{"formula": "diffusion of the Co vacancy along the coincidence interface of B20 CoSi(001) with TiN(001)", "case": "domain-matched at 4:9 surface unit cells, 0° twist, TiN carrying strains of -2.4% and -2.4%", "xc": "GGA-PBEsol", "remark": "the same calculation in r2SCAN missed its lab check; an idealized interface; not relaxed in its magnetic state; the interface was relaxed in a higher electronic state", "segregation energy relative to the same defect in bulk CoSi (negative = favourable) [eV]": -0.08}